SrY4Si3O13 [P63] was studied in DFT-r2SCAN, where its self-trapped hole (STH) binding energy equals 1.10 eV and its self-trapped hole (STH) level above Ev equals 2.55 eV.
orthorhombic Gd₂WO₆ [P2₁2₁2₁, orthorhombic] was studied in DFT-r2SCAN, where its bulk modulus B equals 142 GPa.
Within r²SCAN+rVV10, monoclinic Ta₂SbSe₂ [P2₁/m, monoclinic] is found to have a shear modulus of 56 GPa and a Young's modulus (Y) of 139 GPa.
Within DFT-r2SCAN, orthorhombic Cr₃B₂ [Cmmm, orthorhombic] is found to have a formation energy per atom of -0.26 eV per atom.
Within DFT-r2SCAN, the (110) surface of SiSe2 [I-42d] is found to have an ionisation energy of 6.46 eV.
orthorhombic MgNiSiO₄ [Imma, orthorhombic] was studied in r²SCAN+U, where its formation energy per atom equals -2.59 eV per atom.
orthorhombic Ba₂In₂O₅ [Ama2, orthorhombic] was studied in r²SCAN+U, where its formation energy per atom equals -2.40 eV per atom.
rhombohedral Y₂Zr₃CN₄ (101̄10) [R3m, rhombohedral] was studied in DFT-r2SCAN, where its r2SCAN energy change on adsorption of NH₃ without dissociation equals -0.80 eV.
trigonal Pt₃AgSn₆ [P3̄m1, trigonal] was studied in DFT-r2SCAN, where its magnetic moment equals 0.00 μB per atom.
Within r²SCAN+U, rhombohedral Ca₃Ti₅O₁₂ (010) [R3̄c, rhombohedral] is found to have a CO adsorption energy at a metal or metalloid cation site of -1.58 eV.
Within DFT-HSE06, orthorhombic Li₂BaSrP₂ [Pnnm, orthorhombic] is found to have a magnetic moment of 0.00 μB per atom.
Within DFT-r2SCAN, monoclinic NaHoP₄O₁₂ [P2₁/c, monoclinic] is found to have a formation energy per atom of -2.66 eV per atom.
Within DFT-HSE06, monoclinic NaYCrTcO₆ [P2₁, monoclinic] is found to have a calculated direct band gap of 1.60 eV, a D_calc of 5.43 g cm⁻³ and an E_hull (compound itself excluded from the hull) of 60 meV per atom.
tetragonal CsScReIr₄As₂ [P4/mmm, tetragonal] was studied in DFT-r2SCAN, where its bulk modulus B equals 80 GPa.
In experiments on SiC (6H, P63mc), the hole mass is 1 m_e (p-type, Hall measurements). In experiments on SiC (α, wurtzite, P63mc), the electron mass is 0.6 m_e. SiC [P63] was studied in a calculation of effective masses (r²SCAN on HSE06's structure, without spin-orbit coupling), where its electron density-of-states effective mass equals 0.66 m_e, its DOS effective mass md* for holes equals 0.84 m_e, its average hole effective mass equals 0.67 m_e, its minimum energy separation to the next conduction band for states near the CBM equals 0.72 eV, its smallest principal value of the conduction-band effective mass tensor equals 0.32 m_e and its electron effective mass in the heaviest direction equals 0.48 m_e.
Within r²SCAN+rVV10, trigonal NaLi₁₁Cu₆Sn₆ (0001) [P3m1, trigonal] is found to have a surface energy of 0.39 J m-2.
Within DFT-HSE06, triclinic Ga₂Al₄CrV₄SiO₂₄ [P1, triclinic] is found to have a calculated VBM–CBM gap of 2.77 eV.
orthorhombic ZnBe₂Se₃ [Imm2, orthorhombic] was studied in r²SCAN+rVV10, where its magnetic moment equals 0.00 μB per atom.
orthorhombic GeSe (110) [Pnnm, orthorhombic] was studied in r²SCAN+D4, where its surface energy equals 0.26 J m-2.
Within DFT-r2SCAN, monoclinic CaSb₂O₄ [C2/m, monoclinic] is found to have a calculated direct band gap of 3.21 eV.
monoclinic SrSi₃O₇ [P2₁, monoclinic] was studied in DFT-HSE06, where its calculated direct band gap equals 6.74 eV, its bandgap calculated with spin–orbit coupling (SOC) equals 6.65 eV, its D_calc equals 2.89 g cm⁻³ and its E_hull (compound itself excluded from the hull) equals 44 meV per atom.
CuSi2N3 [Cc] was studied in DD-r²SCANH with spin-orbit coupling, where its difference between the lowest direct and fundamental band gaps (E_dir − Eg) in DD-r2SCANH equals 0.05 eV.
Within DFT-r2SCAN, hexagonal GeSi₆C₇ [P6₃, hexagonal] is found to have a shear modulus of 195 GPa and a Young's modulus (Y) of 453 GPa.
The (110) surface of Rh2Pd6ZnIn7 [P4/mmm] was studied in DFT-r2SCAN (remark: on (110), next to Rh), where its energy barrier for H₂ dissociation from the molecularly adsorbed state (r²SCAN) equals 0.02 eV, its DFT-r2SCAN energy of side-by-side H₂ dissociation products equals -0.56 eV and its r2SCAN TS energy for H₂ dissociation relative to the gas-phase molecule and clean surface equals -0.51 eV.